N₂YZr [R3̄m] / PBEsol / wavenumber of the lowest-lying optical phonon at the Brillouin zone centre (negative if imaginary): 161.8 1/cm
BCu₂Se₃ [Cmc2₁] / PET-OMAD-S (machine-learned potential) / wavenumber of the lowest-lying optical phonon at the Brillouin zone centre (negative if imaginary): 62.64 1/cm